Computed values

Task: estimate the DFT (r2SCAN) result for the Hf₆N(0001) surface in P-31m (slab: large).
Answer: DFT-r2SCAN adsorption energy of atomic fluorine -3.009 eV

Task: estimate the DFT (r2SCAN) result for the N₃YZr₂(01-12) surface in P-3m1 (slab: large).
Answer: DFT-r2SCAN adsorption energy of atomic fluorine -2.649 eV

Q: What does DFT (r2SCAN) give for the (11-22) surface of Ti5Sn3O in P63/mcm?
A: The DFT-r2SCAN adsorption energy of atomic fluorine is -2.542 eV.

Task: estimate the DFT (r2SCAN) result for N₃O₂Ti₈ in C2/m.
Answer: DFT-r2SCAN adsorption energy of atomic fluorine -2.641 eV

Task: estimate the DFT (r2SCAN) result for the AuGaZr(11-20) surface in P-6m2 (slab: large).
Answer: DFT-r2SCAN adsorption energy of atomic fluorine -2.17 eV

Task: estimate the DFT (r2SCAN) result for the rock-salt HfN(100) surface (slab: large).
Answer: DFT-r2SCAN adsorption energy of atomic fluorine -2.873 eV

Q: What does DFT (r2SCAN) give for the SiW(001) surface in P4/nmm?
A: The DFT-r2SCAN adsorption energy of atomic fluorine is -1.809 eV.

Task: estimate the DFT (r2SCAN) result for the Hf₂N₃Ti(10-10) surface in P6₃/mmc (slab: large).
Answer: DFT-r2SCAN adsorption energy of atomic fluorine -2.962 eV

Task: estimate the DFT (r2SCAN) result for the Li₃Ni₈Y(0001) surface in R3m.
Answer: DFT-r2SCAN adsorption energy of atomic fluorine -1.972 eV

Task: estimate the DFT (r2SCAN) result for the NbO₆RuSr₂(110) surface in I4/m.
Answer: DFT-r2SCAN adsorption energy of atomic fluorine -1.62 eV

Task: estimate the DFT (r2SCAN) result for the C₂HfTa₃(0001) surface in P-3m1.
Answer: DFT-r2SCAN adsorption energy of atomic fluorine -2.588 eV

Task: estimate the DFT (r2SCAN) result for the Hf₁₁N₁₂(001) surface in P-1.
Answer: DFT-r2SCAN adsorption energy of atomic fluorine -2.371 eV

Q: What does DFT (r2SCAN) give for the (11-20) surface of Ti5Co6Cu in P-3m1 (slab: large)?
A: The DFT-r2SCAN adsorption energy of atomic fluorine is -2.396 eV.

Task: estimate the DFT (r2SCAN) result for the Ga₁₃Nb₅(010) surface in Cmmm (slab: large).
Answer: DFT-r2SCAN adsorption energy of atomic fluorine -0.922 eV

Task: estimate the DFT (r2SCAN) result for As₂HfTi₃ in I4mm (remark: −3.05 eV on another face).
Answer: DFT-r2SCAN adsorption energy of atomic fluorine -2.798 eV

Task: estimate the DFT (r2SCAN) result for the Al₂CNb₃(110) surface in P4₁32.
Answer: DFT-r2SCAN adsorption energy of atomic fluorine -2.44 eV

Task: estimate the DFT (r2SCAN) result for the OTi₂Zr(021) surface in Cmmm.
Answer: DFT-r2SCAN adsorption energy of atomic fluorine -3.028 eV

Task: estimate the DFT (r2SCAN) result for the Co₄MnTa(111) surface in F-43m.
Answer: DFT-r2SCAN adsorption energy of atomic fluorine -1.59 eV

Task: estimate the DFT (r2SCAN) result for ScHf5N6 in C2/m.
Answer: DFT-r2SCAN adsorption energy of atomic fluorine -2.864 eV

Q: What does DFT (r2SCAN) give for C₂Hf₃ in C2/m (slab: large)?
A: The DFT-r2SCAN adsorption energy of atomic fluorine is -2.766 eV.